| crystal | symmetry | case | theory | lattice constant a [Å] | lattice constant c [Å] | density [g/cm³] | mean distance to the nearest neighbour [Å] | shortest distance from O to its first shell of neighbours [Å] | longest distance from O to its first shell of neighbours [Å] |
|---|---|---|---|---|---|---|---|---|---|
| HfZrO₄ | P4̄m2 | -0.5% (001) biaxial strain | DFT (PBE) | 3.587 | 5.266 | 8.177 | 2.067 | 2.061 | 2.072 |